EuGeN₂ [P3m1], using the EuSiN₂ cell parameters / SCAN (remark: doubtful) / density of electronic states g(E) within roughly 0.2 eV on either side of the Fermi level: 0.317 states/eV per atom / spin polarization P close to the Fermi level: 89.87 %
cubic NiAs$_{2}$ [Fm$\bar{3}$m, #225], +1% strain applied along the [110] axis / PBE / density of electronic states g(E) within roughly 0.2 eV on either side of the Fermi level: 0.328 states/eV per atom / mean Fermi velocity ⟨v$_{F}$⟩: 5.444 10⁵ m/s / strain energy: -0.575 meV/atom / uniaxial stress (+ tensile, − compressive): 0.594 GPa
cubic SrSn$_{3}$ [Pm$\bar{3}$m, #221] / PBE (remark: doubtful) / density of electronic states g(E) within roughly 0.2 eV on either side of the Fermi level: 0.370 states/eV per atom / mean Fermi velocity ⟨v$_{F}$⟩: 4.778 10⁵ m/s
rock-salt ZrN, +1.5% strain along the [001] axis, no transverse cell relaxation / revPBE / density of electronic states g(E) within roughly 0.2 eV on either side of the Fermi level: 0.350 states/eV per atom / mean Fermi velocity ⟨v$_{F}$⟩: 9.743 10⁵ m/s / strain energy: 4.085 meV/atom / uniaxial stress (+ tensile, − compressive): 6.973 GPa
δ2-MoN, +2.25% shear deformation between [11$\bar{2}$0] and [0001] / PBEsol / density of electronic states g(E) within roughly 0.2 eV on either side of the Fermi level: 0.466 states/eV per atom / mean Fermi velocity ⟨v$_{F}$⟩: 6.951 10⁵ m/s / strain energy: 4.671 meV/atom / shear stress τ: 6.676 GPa
rhombohedral NbW [R$\bar{3}$m, #166] / PBE / density of electronic states g(E) within roughly 0.2 eV on either side of the Fermi level: 1.162 states/eV per atom / ΔE relative to Cmmm: 460.0 meV/atom
cuprostibite (Cu$_{2}$Sb) / MS2 / density of electronic states g(E) within roughly 0.2 eV on either side of the Fermi level: 0.307 states/eV per atom
tetragonal Fe$_{6}$PtNi [P4/mmm, #123], +1.5% strain applied along the [110] axis / SCAN / density of electronic states g(E) within roughly 0.2 eV on either side of the Fermi level: 0.591 states/eV per atom / spin polarization P close to the Fermi level: -58.91 % / maximum local spin moment: 2.967 Bohr magnetons
W7Nb [C2/m] / WC / density of electronic states g(E) within roughly 0.2 eV on either side of the Fermi level: 0.415 states/eV per atom
rhombohedral CuPbSTe [R3m, #160] / LDA (VWN) / density of electronic states g(E) within roughly 0.2 eV on either side of the Fermi level: 0.616 states/eV per atom / mean Fermi velocity ⟨v$_{F}$⟩: 6.018 10⁵ m/s
monoclinic Zr$_{2}$TiPdSi$_{4}$ [Pm, #6], +3% strain applied along the [001] axis / AM05 / density of electronic states g(E) within roughly 0.2 eV on either side of the Fermi level: 0.421 states/eV per atom
tetragonal SnGe$_{3}$ [P$\bar{4}$m2, #115] / PBE / density of electronic states g(E) within roughly 0.2 eV on either side of the Fermi level: 0.062 states/eV per atom
cubic BaMoO$_{3}$ / PBEsol / density of electronic states g(E) within roughly 0.2 eV on either side of the Fermi level: 0.372 states/eV per atom
InTe [Fm-3m], at 4 GPa / PBE / density of electronic states g(E) within roughly 0.2 eV on either side of the Fermi level: 0.412 states/eV per atom
rhombohedral PbRuO$_{3}$ [R3m, #160] / WC (remark: not the ground state) / density of electronic states g(E) within roughly 0.2 eV on either side of the Fermi level: 0.575 states/eV per atom / spin polarization P close to the Fermi level: -5.15 % / maximum local spin moment: 0.974 Bohr magnetons
orthorhombic Pt$_{4}$Co$_{2}$Ge$_{3}$ [Amm2, #38] / LAK / density of electronic states g(E) within roughly 0.2 eV on either side of the Fermi level: 0.330 states/eV per atom / spin polarization P close to the Fermi level: -36.30 % / maximum local spin moment: 1.590 Bohr magnetons